Computed values

When the etch step (*Si)2(*SiBr)SiBr + Br2(g) → (*Si)2SiBr2 + *SiBr2 (Br2 breaking the Si-Si dimer bond) on Si(100) 2×1 with both atoms of every dimer bearing one Br (1.18 nm² surface cell) is calculated with transition-state theory on HSE06-D3(BJ)//r2SCAN+rVV10 (remark: r2SCAN+rVV10 missed its lab check on barriers; a lower path may exist), the base-10 logarithm of the forward rate per unoccupied site in s⁻¹, from the gas at 1 Torr, 25 °C is -11.1, the base-10 logarithm of the forward rate per unoccupied site in s⁻¹, from the gas at 1 Torr, 250 °C is -5.5, the base-10 logarithm of the forward rate per unoccupied site in s⁻¹, from the gas at 1 Torr, 600 °C is -2.4, the log10 of the surface reaction rate constant in s⁻¹ at 25 °C, from the adsorbed state is -5.0, the log10 of the surface reaction rate constant in s⁻¹ at 250 °C, from the adsorbed state is 2.3 and the log10 of the surface reaction rate constant in s⁻¹ at 600 °C, from the adsorbed state is 6.1.

When the etch step (*Ge)2(*SiH)GeH + HF(g) → (*Ge)2(*SiH)GeF + H2(g) (HF replacing H) on Si0.5Ge0.5(100)-(2×1) surface, each dimer atom capped by one H (1.22 nm² surface cell) is calculated with transition-state theory on rev-vdW-DF2//r2SCAN+rVV10 (remark: r2SCAN+rVV10 missed its lab check on barriers; a lower path may exist; one random arrangement of the alloy), the base-10 logarithm of the forward rate per unoccupied site in s⁻¹, from the gas at 1 Torr, 25 °C is -14.6, the base-10 logarithm of the forward rate per unoccupied site in s⁻¹, from the gas at 1 Torr, 250 °C is -6.7, the base-10 logarithm of the forward rate per unoccupied site in s⁻¹, from the gas at 1 Torr, 600 °C is -2.4, the log10 of the surface reaction rate constant in s⁻¹ at 25 °C, from the adsorbed state is -8.4 and the log10 of the surface reaction rate constant in s⁻¹ at 250 °C, from the adsorbed state is 0.5.

When the reaction Hf-O-H* + TiCl4 → Hf-O-TiCl3* + HCl (next cycle's ligand exchange; following O-H* + HfCl4 → O-HfCl3* + HCl and then O-HfCl3* + H2O → O-HfCl2(OH)* + HCl and then O-HfCl2(OH)* + H2O → O-HfCl(OH)2* + HCl and then O-HfCl(OH)2* + H2O → O-Hf(OH)3* + HCl; the grafted Hf is bonded to one O and one OH of the surface) on hydroxylated α-cristobalite SiO2(101) with 4.9 single silanols per nm² (1.63 nm² surface cell) is calculated with transition-state theory on rev-vdW-DF2//r2SCAN+rVV10 (remark: r2SCAN+rVV10 missed its lab check on barriers; a lower path may exist; other bonds change too; the products lie above the transition state), the log10 of the rate in s⁻¹ per unoccupied site for gas-phase reactant at 1 Torr crossing the barrier at 100 °C is 3.7, the log10 of the rate in s⁻¹ per unoccupied site for gas-phase reactant at 1 Torr crossing the barrier at 200 °C is 3.1, the log10 of the rate in s⁻¹ per unoccupied site for gas-phase reactant at 1 Torr crossing the barrier at 300 °C is 2.7 and the log10 of the rate in s⁻¹ per unoccupied site for gas-phase reactant at 1 Torr crossing the barrier at 400 °C is 2.5.